Calculated properties

## gas-phase dissociation BMe2(CH2Ph) → BMe2 + CH2Ph
B2GP-PLYP-D3(BJ)//ωB97X-D3(BJ) results
remark: not checked against measurements; spin-contaminated
D_0: 3.97 eV

## gas-phase dissociation Mo(vtms)(CO)5 → Mo(CO)5 + SiMe3(vinyl), vtms: vinyltrimethylsilane
r2SCAN-D4//ωB97X-D3(BJ) results
remark: not checked against measurements
D_0: 1.24 eV

## gas-phase dissociation Ti(SiMe3)(OMe)3 → Ti(SiMe3)(OMe)2 + OCH3
ωB97M-V//ωB97X-D3(BJ) results
remark: not checked against measurements
D_0: 4.33 eV

## gas-phase dissociation WCl5(OtBu) → WCl4(OtBu) + Cl
B2GP-PLYP-D3(BJ)//ωB97X-D3(BJ) results
remark: not checked against measurements
D_0: 2.51 eV

## gas-phase dissociation TiCl2(NEtMe) → TiCl2 + NEtMe
CCSD(T)//ωB97X-D3(BJ) results
remark: not checked against measurements
D_0: 3.70 eV

## gas-phase dissociation CoCp(NCMe) → CoCp + MeCN, NCMe: acetonitrile
PBE0-D3(BJ)//ωB97X-D3(BJ) results
remark: not checked against measurements; a ground state's spin is unsure
D_0: 1.57 eV

## gas-phase dissociation Hf(OMe)4(OMe2) → Hf(OMe)4 + Me2O
PBE0-D3(BJ)//ωB97X-D3(BJ) results
remark: not checked against measurements
D_0: 0.40 eV

## the gas-phase dissociation CoCp(CO)(SMe2) → Co(CO)(SMe2) + Cp
r2SCAN-D4//ωB97X-D3(BJ) results
remark: not checked against measurements; the double hybrid and the other functionals disagree; a ground state's spin is unsure
D_0: 3.38 eV

## the gas-phase dissociation GaPhCl2 → GaPhCl + Cl
CCSD(T)//ωB97X-D3(BJ) results
remark: not checked against measurements
D_0: 4.44 eV

## gas-phase dissociation CoCp(CO)(thf) → CoCp(thf) + CO, thf: tetrahydrofuran
ωB97M-V//ωB97X-D3(BJ) results
remark: not checked against measurements; a ground state's spin is unsure
D_0: 1.19 eV

## gas-phase dissociation PtCl2(cod) → PtCl(cod) + Cl, cod: 1,5-cyclooctadiene
PBE0-D3(BJ)//ωB97X-D3(BJ) results
remark: not checked against measurements
D_0: 3.67 eV

## gas-phase bond fission of ZrCl3(NiPr2) yielding ZrCl2(NiPr2) + Cl
PBE0-D3(BJ)//ωB97X-D3(BJ) results
remark: not checked against measurements
D_0: 5.06 eV

## gas-phase dissociation AsCl2(OiPr) → AsCl2 + OiPr
ωB97M-V//ωB97X-D3(BJ) results
remark: not checked against measurements
D_0: 3.24 eV

## the gas-phase dissociation RhCl(CO)3 → Rh(CO)3 + Cl
CCSD(T)//ωB97X-D3(BJ) results
remark: not checked against measurements
D_0: 3.71 eV

## gas-phase dissociation Hf(NMe2)3(O2CH) → Hf(NMe2)3 + O2CH
B2GP-PLYP-D3(BJ)//ωB97X-D3(BJ) results
remark: not checked against measurements
D_0: 6.16 eV

## gas-phase dissociation CoCp(CO)(NCMe) → Co(CO)(NCMe) + Cp, NCMe: acetonitrile
r2SCAN-D4//ωB97X-D3(BJ) results
remark: not checked against measurements; a ground state's spin is unsure
D_0: 2.95 eV